Task: estimate the HSE06 result for monoclinic Tl2ZrS3 in P21/m.
Answer: calculated least direct gap 1.42 eV

Task: estimate the r2SCAN result for cubic KLi2Sb in Fm-3m.
Answer: calculated least direct gap 2.20 eV

Q: What does r²SCAN+rVV10 give for K2PtO2 in Immm?
A: The volume is 16.1 Å³ per atom.

Task: estimate the r2SCAN result for hexagonal Y3IrPd2Tl3 in P-6.
Answer: energy of formation -0.70 eV per atom